SiO2 on Si(001) (model 4), Si dangling bond (backed by three Si, a centre of the Pb family) (charge 0; spin moment 1 μB; 1.3 Å into the Si from the interface; nearest its centre are Si at 0.0 Å, Si at 2.3 Å and Si at 2.3 Å) in a stack
functional: PBEsol on HSE06 geometries
remark: atoms' shifts narrowly missed their lab check; one small model of the interface
initial-state Si 2p binding energy shift due to the defect, for a single atom 0.0 Å from the defect centre: 0.28 eV
mean initial-state Si 2p core-electron binding energy shift (ΔCEBE) induced by the defect on 3 atoms lying 2.3 Å from its centre: 0.04 eV
initial-state O 1s binding energy shift due to the defect, for a single atom 3.2 Å from the defect centre: 0.02 eV
initial-state O 1s binding energy shift due to the defect, for a single atom 3.3 Å from the defect centre: 0.01 eV
initial-state O 1s binding energy shift due to the defect, for a single atom 3.4 Å from the defect centre: 0.01 eV
initial-state O 1s binding energy shift due to the defect, for a single atom 3.7 Å from the defect centre: 0.02 eV

model 2 of SiO₂ on polar 4H-SiC surfaces, Si dangling bond (backed by three C) with added F (charge 0; 0.1 Å into the 4H-SiC from the interface at the Si face (0001) of 4H-SiC; nearest its centre are Si at 0.8 Å, F at 0.8 Å and C at 2.2 Å) in a stack
functional: PBEsol on HSE06 geometries
remark: atoms' shifts narrowly missed their lab check; one small model of the interface
initial-state Si 2p binding energy shift due to the defect, for a single atom 3.6 Å from the defect centre: 0.02 eV
mean initial-state Si 2p core-electron binding energy shift (ΔCEBE) induced by the defect on 2 atoms lying 3.7 Å from its centre: 0.06 eV
initial-state C 1s binding energy shift due to the defect, for a single atom 3.8 Å from the defect centre: 0.05 eV